{"formula": "amorphous Si4O5N2", "case": "one N2 molecule, at one cell's bottleneck, in a ring of 6 Si, 1 N and 5 O atoms, centred 1.98 Å from the nearest atom of the undisturbed glass, closest contact N to O 2.49 Å", "xc": "r²SCAN+rVV10", "remark": "a learned potential made the glass", "hop distance over the barrier [Å]": 7.4, "maximum net displacement of a glass atom in the jump over the barrier [Å]": 0.2, "Em of that single hop from its higher-energy site (coarser settings) [eV]": 1.72, "saddle-point energy of that single hop relative to its lower-energy endpoint (lower-precision settings) [eV]": 1.99}
{"formula": "H-containing amorphous SiOCN (11 at.% H, simulated as Si40O40N18C10H14)", "case": "one Ne atom, bottleneck in one cell, ring of 9 Si + 6 N + 3 O, center 1.61 Å from the closest atom of the pristine glass, closest contact d(Ne–H) = 1.99 Å", "xc": "r²SCAN+rVV10", "remark": "the glass is a bond-switching model", "hop distance over the barrier [Å]": 5.2, "maximum net displacement of a glass atom in the jump over the barrier [Å]": 0.0, "Em of that single hop from its higher-energy site (coarser settings) [eV]": 0.40, "saddle-point energy of that single hop relative to its lower-energy endpoint (lower-precision settings) [eV]": 0.44}